formula & symmetry & system & functional & remark & result \\
\hline
Rb$_{2}$MgMnF$_{6}$ & Fm$\bar{3}$m & Au-on-Mg substitution, 1 of 4 replaced & DFT (r2SCAN) & - & unit-cell edge length a 8.396 Å; ⟨d⟩ from the doped site to its 6 NNs 2.285 Å; volume change per atom 4.131 % \\
RuCoNiAl & - & (100) film, about 7 Å thick & DFT (r2SCAN) & - & magnetization M 0.86 μB/atom \\
beta-HfMo$_{2}$O$_{8}$ & - & Se-on-O substitution (3-fold site), 1 of 32 replaced & DFT (r2SCAN) & - & calculated largest gap near E$_{F}$ 1.732 eV; calculated gap between the highest occupied and lowest unoccupied levels 1.732 eV \\
W$_{3}$MoS$_{8}$ & P$\bar{6}$m2 & neutral S-on-Mo antisite defect, vs. pure elements, 48 atoms/cell & rev-vdW-DF2 & - & E$_{form}$ 5.90 eV \\
LaNi$_{2}$Al$_{3}$ & P6/mmm & neutral Al-on-Ni antisite defect, 54-atom host supercell & DFT (r2SCAN) & - & average nearest-neighbor outward relaxation at the defect site 0.125 Å; maximum atomic displacement in the host lattice 0.171 Å \\
CaSnS$_{2}$ & P4/mmm & - & hybrid DFT (HSE06) & - & average volume per atom 23.9 Å3/atom \\
InGa$_{2}$BAs$_{4}$(11$\bar{2}$0) surface & R3m & 9.8-Å-thick slab & hybrid DFT (HSE06) & - & VBM depth below vacuum 5.05 eV \\
Au$_{2}$SnSb$_{2}$(11$\bar{2}$0) surface & R$\bar{3}$m & 8.2-Å-thick slab & DFT (r2SCAN) & - & γ$_{surf}$ 0.54 J/m^2 \\
MgNbCo$_{2}$(110) surface & Fm$\bar{3}$m & 10.6-Å-thick slab & r²SCAN+rVV10 & - & γ$_{surf}$ 2.39 J/m^2 \\
NiOsAl$_{4}$B$_{4}$ & P4/m & - & HSE12+SOC & - & DOS near E$_{F}$ (about ±0.4 eV) 0.139 states/eV per atom \\
ZrPbO$_{4}$(110) surface & I4$_{1}$/a & 3.7-Å-thick slab & r²SCAN+rVV10 & - & E$_{vac}$ − E$_{CBM}$ 5.63 eV \\
Li7Mn5O12 & P2/m & Fe substituting for Mn (site 1 of 3), 1 in 10 & DFT (PBEsol) & doubtful: the run may have ended in a false, metastable or unconverged electronic or spin state & DOS near E$_{F}$ (about ±0.4 eV) 0.267 states/eV per atom; spin polarisation of the electronic states near the Fermi level -92.11 %; total spin moment m$_{s}$ of the cell 27 μB; maximum site-projected spin moment 3.538 μB \\